Computed values

ωB97M-V//r2SCAN+rVV10 gives ClF3 adsorbed on Si(111), with one Cl on each top Si atom (coverage 0.87 per nm², intact) (remark: not checked against measurements; at best metastable, as a reacted form is lower in r2SCAN+rVV10) an E<sub>ads</sub> (negative for stable adsorption) of -0.19 eV.
B2GP-PLYP-D3(BJ)//ωB97X-D3(BJ) predicts that the gas-phase ion-pair formation e⁻ + ZrCl2(NMe2) → ZrCl2⁻ + NMe2⁺ (rearranged) + e⁻ (remark: not checked against measurements) has a thermochemical threshold E<sub>th</sub>(0 K) of 8.50 eV.
r2SCAN meta-GGA predicts that an O atom (bonded to 2 In and 1 Ga; 3.70 Å from the defect) at an O vacancy with one H 2.4 Å away (charge -1; as H on metal; the missing O was bonded to 1 In, 1 Ga and 2 Zn; the metals nearest to the vacant site are Zn at 1.5 Å, Zn at 1.6 Å, In at 2.0 Å, Ga at 3.0 Å and Ga at 3.6 Å) in In-Ga-Zn oxide (amorphous, 1:1:2 metal atomic ratio) (remark: such values missed their lab check; a learned potential made the glass; it may ionize in a larger cell; metals trap two of the electrons, and in HSE06 such forms are almost never as stable as charge +1; includes a lasting rearrangement of the glass) has a ¹⁷O quadrupole coupling C_Q (eQV_zz/h) of 5.09 MHz and an EFG asymmetry parameter η of 0.38.
r2SCAN+rVV10 predicts that AlN in the flat-layer P6_3/mmc-type hexagonal structure (planarity imposed), with Mg on 8.33% and Zr on 8.33% of cation sites (lattice-matched in plane to wurtzite (0001), biaxially strained by -1%, one SQS supercell (Al<sub>40</sub>Mg<sub>4</sub>Zr<sub>4</sub>N<sub>48</sub>)) has a mean atomic charge of Al from Bader analysis of 2.52 e, a mean atomic charge of Mg from Bader analysis of 1.70 e, a mean atomic charge of Zr from Bader analysis of 2.29 e and a mean atomic charge of N from Bader analysis of -2.43 e.
HSE06 ΔSCF on r2SCAN+rVV10 geometries predicts that a Cl atom (in Cl4W; bonded to W) of the adsorbed product of the step O-H* + WCl5 → O-WCl4* + HCl on hydroxylated monoclinic HfO2(-111), with 2.3 terminal OH and 2.3 bridging OH per nm² (coverage 0.76 per nm²) (remark: not checked against measurements; the product may have lower forms) has a Cl 2p3/2 XPS chemical shift referenced to the Cl atom bonded to H in the free HCl molecule of -3.92 eV.
r2SCAN+rVV10 gives polar orthorhombic ZrO<sub>2</sub> (space group Pca2_1) with 9.38% of the cations replaced by La and 9.38% by V (fully relaxed, one Zr<sub>26</sub>La<sub>3</sub>V<sub>3</sub>O<sub>64</sub> special quasirandom structure (SQS), single-domain, x_1 along the long axis and x_3 along P, with P referenced to fluorite) (remark: not checked against measurements; the polar phase is strongly distorted) a piezoelectric coefficient e<sub>33</sub> of -1.69 C/m², a piezoelectric coefficient e<sub>31</sub> of -3.62 C/m², a piezoelectric coefficient e<sub>32</sub> of -2.78 C/m², a piezoelectric coefficient e<sub>15</sub> of -0.37 C/m² and a piezoelectric coefficient e<sub>24</sub> of 0.98 C/m².
PBEsol on HSE06 geometries gives a pair made of an O-on-N substitution and a Zr-on-Al substitution in AlN (charge 0, spin 1, about Cs symmetry, nucleus: N with 4 Al at 1.91 to 1.93 Å and 1 Zr at 2.69 Å, 2.69 Å from the atom with the most spin) (remark: the ground state is unsure) a ¹⁴N Fermi contact hyperfine constant of 7.61 MHz, a dipolar hyperfine coupling T of ¹⁴N (A∥ = A<sub>iso</sub> + 2T) of -0.80 MHz, a ¹⁴N NQCC of 0.87 MHz and a Voronoi atomic spin population ρ of 0.091 electrons.
r2SCAN on HSE06 geometries predicts that a pair made of a Mg-on-Si substitution and a N-on-C substitution in 4H-SiC (space group P6<sub>3</sub>mc) (4H polytype, charge 0, spin 1/2, on the hexagonal site of C and the quasi-cubic site of Si, about C1 symmetry, nucleus: C with 4 Si at 1.88 to 1.90 Å, 2.88 Å from the atom with the most spin, the lower in isotropic coupling's size of 2 such) has a Voronoi atomic spin population ρ of 0.059 electrons.
HSE06 on r2SCAN+rVV10 geometries gives P42/nmc-phase ZrO<sub>2</sub> (tetragonal) (lattice-matched to the polar phase's (101) plane under +2% biaxial strain, in its own preferred orientation by energy) (remark: not checked against measurements) a highest occupied state relative to that of the polar Pca2_1 film (anion alignment) of -0.20 eV and a conduction band edge relative to that of the polar Pca21 film, with levels aligned at the anions of -0.07 eV.
DFT (PBEsol) gives perovskite BaZrO<sub>3</sub> with 1 Al and 1 Nb both substituting for Zr per 8 formula units (lowest arrangement found, stress-free, space group Pm-3m, pseudocubic axes a ≤ b ≤ c, single domain at 0 K and fixed strain) (remark: the same calculation in r2SCAN+rVV10 missed its lab check; its symmetry isn't settled) a mean static relative permittivity of 92.1, a static κ along the a axis of 92.1, a static κ along the b axis of 92.1 and a c-axis static dielectric constant of 92.1.
HSE06 on r2SCAN geometries gives an O atom (bonded to 2 In and 1 Zn; 2.89 Å from the defect) at an O vacancy holding two H (charge +2; as one H on metal and a hydroxyl; the missing O was bonded to 3 In; nearest metals In at 1.9 Å, In at 2.3 Å, In at 2.7 Å, Zn at 3.3 Å and Zn at 3.4 Å) in indium zinc oxide (amorphous, 1 In per 1 Zn) (remark: such values missed their lab check; a learned potential made the glass; includes a lasting rearrangement of the glass) a ¹⁷O quadrupole coupling C_Q (eQV_zz/h) of 5.19 MHz.
optB88-vdW//rev-vdW-DF2 predicts that the reaction AlCpI* → AlI* + (Cp)* on Al-terminated D023-ZrAl3(110) (remark: this method puts whole depositions too far uphill) has a reaction energy with each species adsorbed separately of 0.22 eV.
HSE06 on r2SCAN geometries predicts that an O atom (bonded to 1 In and 2 Ga; 3.48 Å from the defect) at interstitial H (charge -1; as a hydroxyl; nearest metals Ga at 2.4 Å, In at 2.7 Å, Ga at 3.0 Å, Ga at 3.3 Å and Ga at 3.4 Å) in In-Ga-Zn oxide (amorphous, 1:4:1 metal atomic ratio) (remark: such values missed their lab check; a learned potential made the glass; metals trap two of the electrons, and in HSE06 such forms are almost never as stable as charge +1; includes a lasting rearrangement of the glass) has a ¹⁷O quadrupole coupling C_Q (eQV_zz/h) of 6.09 MHz.
r2SCAN on HSE06 geometries gives a pair made of an Al-on-Zn substitution and a Cu-on-Zn substitution in ZnO (Q = +1, S = 1/2, point group ~Cs) a sum of Al atomic spin populations of 0.00 electrons, a sum of Cu atomic spin populations of 0.68 electrons, a sum of O atomic spin populations of 0.30 electrons and a sum of Zn atomic spin populations of 0.02 electrons.
r2SCAN on r2SCAN+rVV10 geometries gives a surface Pt atom (bonded to 9 Pt, and to N and 3 Si of the adsorbate; 0.1 Å below the adsorbate-free surface's top heavy atom) beside reacted trisilylamine (split into H3NSi3 (on Pt) and 6 × H (on Pt)) on clean Pt(111) (adsorbate coverage of 0.94 per nm²) (remark: other products may be lower) an atoms-in-molecules (AIM) charge on Pt in the ground state of -0.08 e and a q<sub>Bader</sub>(Pt) with the core hole (hole charge included) of 0.01 e.
binary-encounter-Bethe (BEB) theory on G0W0 levels//ωB97X-D3(BJ) predicts that gaseous LaCl2 (name: lanthanum dichloride) (remark: not checked against measurements) has a total electron-impact ionization cross section Q<sub>ion</sub>(50 eV) of 13.8 Å², a total electron-impact ionization cross section Q<sub>ion</sub>(70 eV) of 13.8 Å², a total electron-impact ionization cross section Q<sub>ion</sub>(100 eV) of 12.9 Å², a total electron-impact ionization cross section Q<sub>ion</sub>(200 eV) of 9.62 Å², a total electron-impact ionization cross section Q<sub>ion</sub>(500 eV) of 5.39 Å² and a total electron-impact ionization cross section Q<sub>ion</sub>(1000 eV) of 3.20 Å².
r2SCAN meta-GGA predicts that the 84 O atoms in In-Ga-Zn oxide (amorphous, 1:1:4 metal atomic ratio) (sample 5, generated by quenching, no defect introduced) (remark: not checked against measurements; a learned potential made the glass) has a SD over atoms of the O 1s chemical shift (initial state) of 0.32 eV, a lowest O 1s core-electron binding energy (CEBE) shift from the site average in the initial-state picture of -0.62 eV and a most positive initial-state O 1s chemical shift from the average binding energy of these oxygen atoms of 0.85 eV.
BEEF-vdW on rev-vdW-DF2 geometries predicts that an ordered monolayer of the carboxylic acid C13H26O2 (R-COOH → RCOO* + H*, R = dodecyl, H* on a surface anion) on bare MgO(100) (4.55 molecules per nm², 2 per cell) (remark: not checked against measurements) has a per-molecule reaction energy ΔE<sub>r</sub> (from the uncoated surface and gaseous reactant, ΔE<sub>r</sub> < 0 favorable) of -2.07 eV.
HSE06 hybrid DFT predicts that F on O's site next to Sr on Hf's site in HfZrO4 (space group Pc) (polar orthorhombic phase, Hf and Zr in alternate (001) planes, charge 0, spin 1/2, on the O site with 2 Hf and 1 Zr at a mean 2.11 Å, about C1 symmetry, nucleus: O with 1 Hf at 2.01 Å, 1 Zr at 2.14 Å, 1 O at 2.26 Å and 1 Sr at 2.52 Å, 2.26 Å from the atom with the most spin) (remark: this charge is never the stable one; the defect's images may have set the spin's place) has an a<sub>iso</sub>(¹⁷O) of -50.0 MHz, an anisotropic ¹⁷O hyperfine coupling constant b (A∥ = a + 2b) of -73.3 MHz, a ¹⁷O quadrupole coupling constant of -7.47 MHz, an EFG asymmetry parameter η of 0.44, a Voronoi atomic spin population ρ of 0.460 electrons and a s contribution to the site's PAW-sphere spin magnetisation of 0.009 electrons.
PBEsol on r2SCAN+rVV10 geometries predicts that a shorted FeCAP made of (111)-oriented Pca21 ZrO<sub>2</sub> and Ru(0001) electrodes (10 cation layers thick, hcp Ru strained to match the film, abrupt interfaces, single domain, polarization relative to cubic fluorite) (remark: not checked against measurements) has a through-thickness electric field in the film (positive along P, negative against it) of 0.8 MV/cm.
r2SCAN ΔSCF on r2SCAN+rVV10 geometries predicts that a C atom (in C2H5; bonded to 2 H and C, and to In of the surface) of the adsorbed product of the step ZnEt2 → ZnEt* + Et* on clean (110) surface of InAs (adsorbate coverage of 0.64 per nm²) (remark: not checked against measurements; the product may have lower forms) has a carbon 1s binding-energy shift relative to gas-phase Zn(C2H5)2 C bonded to 3 H and C of -2.40 eV, an initial-state part of the C 1s shift (relative to C bonded to 3 H and C in gaseous ZnEt2) of 0.38 eV and a final-state (screening) part of the C 1s shift relative to C bonded to 3 H and C in gaseous ZnEt2 of -2.78 eV.
DD-PBE0 on HSE06 geometries gives a pair made of substitutional Mg and substitutional Si in cubic C (space group Fd-3m) (charge -1, spin 1/2, about Cs symmetry, nucleus: Mg with 9 C at 1.80 to 2.22 Å and 1 Si at 2.22 Å, part of the defect, 1.8 Å from the atom with the most spin) (remark: the isotropic part lacks core polarization) a ²⁵Mg isotropic hyperfine coupling constant of 4.34 MHz and an axial component b of the ²⁵Mg hyperfine tensor (A<sub>∥</sub> = A<sub>iso</sub> + 2b) of -2.11 MHz.
HSE06 ΔSCF predicts that a Hf atom (bonded to 5 O at 1.98 to 2.25 Å; 2.0 Å from the defect's centre; 2.7 Å into the amorphous HfO2 from the SiO2/HfO2 interface nearest the channel's upper face) at an O vacancy (charge 0; 3.5 Å into the amorphous HfO2 from the SiO2/HfO2 interface nearest the channel's upper face) in a stack of HfO<sub>2</sub>/SiO<sub>2</sub> bilayer on (001) silicon (remark: atoms' shifts narrowly missed their lab check; one small model of the interface; a final state kept from drawing electrons into an empty level; the frozen core made Hf's shifts 21% too large in test molecules) has a hafnium 4f binding energy minus its average over the interior of the amorphous HfO<sub>2</sub> lacking the defect of -1.13 eV.
PBEsol ΔSCF on r2SCAN+rVV10 geometries gives a surface Al atom (bonded to 3 O, and to C of the adsorbate; 0.3 Å above the adsorbate-free surface's top heavy atom) beside intact adsorbed CF2 on bare α-Al<sub>2</sub>O<sub>3</sub> (0001) substrate (adsorbate coverage of 0.73 per nm²) (remark: its lab check passed, but had no case like this; its calibration, in a metal, may not carry over; at best metastable, as a reacted form is lower) a BE(Al 2p3/2) relative to E<sub>vac</sub> of the surface prior to adsorption (single-line experimental calibration) of 78.54 eV.